r2SCAN+rVV10 gives a single Co adatom on a MoSe₂ monolayer a distance to the nearest Se atom (at the easiest hop's saddle) of 2.41 Å, a height above the clean surface's outermost atom (at the easiest hop's saddle) of 1.77 Å, a Bader charge (at the easiest hop's saddle) of 0.34 e and a magnitude of its Hirshfeld spin moment (at the easiest hop's saddle) of 2.38 μB.